Computed values

Crystal, Case, Theory, Remark, Nuclear quadrupole coupling constant C_Q of ⁶⁷Zn [MHz]
a-InGaZnO4 (cooling rate 270 K/ps), "Zn atom (bonded to 4 O; 3.61 Å from the defect) at interstitial H (charge -1; as H on metal; nearest metals Ga at 1.6 Å, Ga at 2.0 Å, In at 2.6 Å, Zn at 3.5 Å and Zn at 3.5 Å)", HSE06 on r2SCAN geometries, such values missed their lab check; a learned potential made the glass; usually not the lowest form at this charge, 14.4